DFT results

## Sc$_{2}$SbTe [P4/mmm], (110)-oriented surface, 8.7 Å thick film
r²SCAN results
mean NN distance: 2.861 angstrom
separation of the film's two opposite outermost atomic planes: 6.194 angstrom
minimum distance between any two atoms: 2.767 angstrom

## TiMnSb [Pnma], (010) surface, 7.6 Å film
r²SCAN results
remark: doubtful
density of states N(E) averaged over approximately E$_{F}$ ± 0.2 eV: 0.422 states/eV per atom
spin polarisation near the Fermi level: -98.29 %
largest local spin magnetic moment μ$_{spin}$: 3.966 μ_B

## LiLa$_{2}$AuO$_{2}$Se$_{2}$ [P$\bar{4}$m2], neutral Se-on-Au antisite, supercell of 32 atoms
r²SCAN results
net spin magnetic moment per cell: 1 μ_B
largest local spin magnetic moment μ$_{spin}$: 0.246 μ_B

## InGeS$_{3}$, two-dimensional structure
HISS results
electron affinity (EA): 4.42 eV

## In$_{6}$PAs$_{5}$ [R3], neutral As-on-P antisite, vs. pure elements, 48 atoms/cell
r²SCAN results
defect formation energy: -0.04 eV

## YScCS [R3m], (11$\bar{2}$0)-oriented surface, 8.9 Å thick film
LDA+SOC results
remark: doubtful
work function: 3.60 eV

## Ba$_{3}$ZnN$_{2}$O [P4/mmm], P at the N position, 1 out of 8
M08-SO results
calculated largest gap near E$_{F}$: 3.409 eV
calculated electronic gap between occupied and empty levels: 3.409 eV

## Li$_{2}$PbS$_{2}$Se [Cmc2$_{1}$]
PET-OMAD-S (machine-learned potential) results
θ$_{D}$ from the mean sound velocity: 197.8 K

## IrRhIn$_{2}$ [Fm$\bar{3}$m]
PBEsol results
minimum optical phonon frequency ω$_{min}$ at the Γ point (imaginary modes negative): 114.9 1/cm

## Mo$_{3}$Cr$_{4}$ [I4/mmm], (110)-oriented surface, 4.2 Å thick film
HSE06 results
calculated band gap: 0.00 eV

## RuPt$_{2}$CuAl$_{2}$ [P$\bar{4}$m2]
EV93 results
density of states N(E) averaged over approximately E$_{F}$ ± 0.4 eV: 0.705 states/eV per atom

## Mn$_{4}$FeAl$_{5}$ [P4/mmm], (110)-oriented surface, 7.9 Å thick film
PBEsol results
net spin moment: 1.14 μB/atom

## Ti$_{4}$AuC$_{2}$As [P$\bar{6}$m2], Cu at the Au position, 1 out of 4
LDA results
density of states N(E) averaged over approximately E$_{F}$ ± 0.4 eV: 0.679 states/eV per atom

## ordered CoGa$_{0.25}$Al$_{0.75}$ [Pmmm], Ge at the Al position (site 2 of 2), 1 out of 12
LDA results
remark: doubtful: it includes the strain energy of another functional's geometry
ΔE$_{sub}$: 1.02 eV

## CuIn$_{2}$ [I4$_{1}$/acd], neutral In-on-Cu antisite, supercell of 24 atoms
r²SCAN results
mean outward relaxation of the nearest neighbours around the defect: 0.149 angstrom
maximum host-atom displacement Δr$_{max}$: 0.205 angstrom

## InMnF$_{3}$ [C2/m], (100)-oriented surface, 10.8 Å thick film
r²SCAN results
remark: not the ground state
net spin moment: 1.00 μB/atom

## BaYZn$_{2}$Ge$_{2}$, (11$\bar{2}$0) slab, ~8 Å thick, indexed on the ordered crystal's axes, outermost Zn replaced by Hg
LDA results
density of states N(E) averaged over approximately E$_{F}$ ± 0.2 eV: 0.638 states/eV per atom

## Sr$_{2}$SnO$_{2}$S$_{2}$ [C2/m]
PBEsol+D3(BJ) results
remark: doubtful: it includes the strain energy of another functional's geometry
enthalpy of formation: -2.13 eV atom⁻¹

## ordered TaW$_{0.75}$Mo$_{0.25}$ [Pmmm], Pb at the Ta position (next to 4 Mo and 4 W), 1 out of 16
PBEsol results
ΔE$_{sub}$: 2.59 eV

## Pt$_{10}$NiPd [Cm]
PBEsol results
average volume per atom: 14.8 A^3/atom

## Ti$_{2}$Cr$_{2}$C$_{3}$ [R$\bar{3}$m]
PBEsol results
enthalpy of formation: -0.29 eV atom⁻¹

## Ag$_{15}$In$_{4}$Bi [P4/mmm], neutral Ag vacancy (site 3 of 6), vs. pure elements, 40 atoms/cell
SevenNet-l3i5 (machine-learned potential) results
defect formation energy: 0.47 eV

## TaMo [I4/mmm], (110)-oriented surface, 8.0 Å thick film
PBEsol results
surface energy per unit area: 3.51 J/m2

## CoB$_{2}$SnO$_{6}$ [R$\bar{3}$], N at the O position, 1 out of 18
r²SCAN results
net spin magnetic moment per cell: 10 μ_B
largest local spin magnetic moment μ$_{spin}$: 2.833 μ_B